[rev-vdW-DF2] reaction Co(CH3NC(CH2)NCH3)(Me-amd)* → Co(Me-amd)* + CH3NC(CH2)NCH3* on Si-terminated CoSi2(111), Me-amd: N,N'-dimethylacetamidinate (remark: the barrier may be too low, as DFT didn't follow the whole path): Co-N distance in the transition state (breaking bond) = 2.73 Å, magnitude of the transition state's imaginary frequency (rigid slab) = 75 cm-1, net Bader charge on the adsorbate in the transition state = -1.33 e, zero-point correction to the forward barrier = -0.09 eV
[rev-vdW-DF2] reaction Co(CH3N(CH3)CH2CHN(CH3)CH3)* → Co* + CH3N(CH3)CH2CHN(CH3)CH3* on Al/Co-terminated CoAl(110): Co-N distance in the transition state (breaking bond) = 2.65 Å, magnitude of the transition state's imaginary frequency (rigid slab) = 92 cm-1, net Bader charge on the adsorbate in the transition state = -0.64 e, zero-point correction to the forward barrier = -0.04 eV
[rev-vdW-DF2] the reaction Co(NO)* → Co* + NO* on Co/Si-terminated CoSi(100) precovered with 15.4 Si per nm², 1.17 nm² cell (remark: the surface itself rearranges; the program warned about an electronic state; the layer rearranges into a higher form than its reference, and a lower one may exist): Co-N distance in the transition state (breaking bond) = 2.76 Å, magnitude of the transition state's imaginary frequency (rigid slab) = 247 cm-1, net Bader charge on the adsorbate in the transition state = -2.25 e, zero-point correction to the forward barrier = -0.04 eV